Computed values

monolayer NbOI₂ in the NbOI₂-type structure, +2% strain on the halogen-bridged axis, other lattice vector held, relaxed from a polar initial guess / PBEsol (remark: not checked against measurements) / 2D stress along the M–O chain direction, tension positive 0.12 N/m / 2D stress parallel to the halogen-bridged axis (+ = tension) 1.26 N/m